1. ZrTaSi₂ (R3̄m), neutral Hᵢ center, 28 atoms per supercell: PBE N(E) within ~0.4 eV of EF 0.487 states/eV per atom
2. CdZn₅O₆ (Pmm2), Cu_Zn center (site 1 of 3), substitution level 1/10: PBE unit cell dimension a 3.338 angstrom, b lattice parameter 10.15 angstrom, cell parameter along the c axis 4.611 angstrom, ⟨dNN⟩ (dopant site, 4-fold coordination) 2.000 angstrom, relative change in volume per atom -0.401 %